First-principles data

Ga2AsSb (R3m), uniaxial strain ε = +1.5% along [0001] by DFT-r2SCAN -> N(E) within ~0.2 eV of E_F 0.014 states/eV per atom, strain energy per atom 2.200 meV atom⁻¹, σ_uniaxial (tensile > 0) 1.781 GPa
MnFe2 (P-3m1), +0.75% biaxial strain parallel to (10-10) by DFT-PBEsol -> N(E) within ~0.2 eV of E_F 1.300 states/eV per atom, ⟨v_F⟩ 2.614 10⁵ m/s, spin polarization near E_F 54.73 %, largest atomic spin magnetic moment 2.077 Bohr magnetons
NiAs-type platinum monobismuthide by DFT-PBE -> N(E) within ~0.2 eV of E_F 0.461 states/eV per atom, ⟨v_F⟩ 9.019 10⁵ m/s
Zn2SnS3 (P-3m1) by DFT-PBEsol -> N(E) within ~0.2 eV of E_F 0.100 states/eV per atom, isotropic shear modulus μ (Hill approximation) 34.24 GPa, polycrystalline Young's modulus (Hill) 90.22 GPa, C11 122.1 GPa, C12 64.02 GPa, C13 59.60 GPa
fcc nickel by DFT-r2SCAN -> N(E) within ~0.2 eV of E_F 1.237 states/eV per atom, ⟨v_F⟩ 3.529 10⁵ m/s, spin polarization near E_F -77.08 %, isotropic shear modulus μ (Hill approximation) 109.3 GPa, polycrystalline Young's modulus (Hill) 281.3 GPa, C11 312.9 GPa; vs measured: shear modulus = 80 GPa, Young's modulus = 214 GPa (293 K), C11 = 247 GPa (fcc, 300 K)
WAs (I4_1md) by MS2 -> N(E) within ~0.2 eV of E_F 0.616 states/eV per atom, ⟨v_F⟩ 4.195 10⁵ m/s
NiCoB2 (P2_1/m), uniaxial strain ε = -1% along [100] by LDA (VWN) -> N(E) within ~0.2 eV of E_F 0.485 states/eV per atom
NaCu4Se3 (P4/mmm) by revPBE -> N(E) within ~0.2 eV of E_F 0.407 states/eV per atom
WMoGe2Si2 (Amm2) by DFT-r2SCAN -> N(E) within ~0.2 eV of E_F 0.107 states/eV per atom
tungsten digermanide (I4/mmm) by DFT-r2SCAN -> N(E) within ~0.2 eV of E_F 0.218 states/eV per atom, ⟨v_F⟩ 4.736 10⁵ m/s
Ni3Ir (Pmm2) by AM05 -> N(E) within ~0.2 eV of E_F 1.744 states/eV per atom, ⟨v_F⟩ 1.799 10⁵ m/s, spin polarization near E_F -39.94 %, largest atomic spin magnetic moment 0.682 Bohr magnetons
HfNiSi2 (Pmma) by DFT-PBEsol -> N(E) within ~0.2 eV of E_F 0.443 states/eV per atom